First-principles data

Compound & Space group & System & Method & Remark & Result \\
\hline
amorphous phase of In-Ga-Zn-O with 1:1:4 cation stoichiometry & - & Zn atom (bonded to 4 O; 3.49 Å from the defect) at an O vacancy (charge +2; the missing O was bonded to 2 Ga and 1 Zn; nearest metals Zn at 2.6 Å, Ga at 3.0 Å, Zn at 3.1 Å, Ga at 3.1 Å and In at 3.1 Å) & HSE06 on r²SCAN geometries & such values missed their lab check; a learned potential made the glass; includes a lasting rearrangement of the glass & ⁶⁷Zn NQCC (C_Q) 25.9 MHz \\
Au-Al compound AuAl & P2$_{1}$/m, no. 11 & 0.2 at.% excess Au, monoclinic angle β = 92° & RPBE + dilute-defect thermodynamics & the same calculation in r2SCAN missed its lab check on diffusion in compounds & effective activation energy at 300 °C of diffusion by the Al vacancy, formation plus migration (across (001)) 0.93 eV; effective activation energy at 300 °C of diffusion by the Au interstitial, formation plus migration (across (001)) 1.96 eV \\
amorphous Ga-Zn-O with Ga:Zn = 1:1 & - & Ga atom (neighbours O at 1.75, 1.83 and 1.83 Å; nearest metal Zn at 2.66 Å; 2.08 Å from the defect) at an O vacancy holding one H (charge 0; as H on metal; the missing O was bonded to 2 Ga and 2 Zn; nearest metals Zn at 1.9 Å, Ga at 2.1 Å, Ga at 2.1 Å, Zn at 2.3 Å and Zn at 3.2 Å) & r²SCAN & a learned potential made the glass; this form is never the stable one in HSE06 & spin-up minus spin-down s-electron count in the atomic PAW sphere 0.022 electrons; l = 1 projected spin population in the atom's PAW augmentation sphere 0.067 electrons; net spin of d character in the atom's projector augmented-wave sphere 0.021 electrons \\
ScSi (scandium monosilicide) & Cmcm, no. 63 & randomly located scandium vacancy defects (V_Sc), 6.2 defects per 100 lattice sites, i.e. 12% of the Sc sublattice & PBEsol & - & density of states at the Fermi level 0.53 states/(eV atom) \\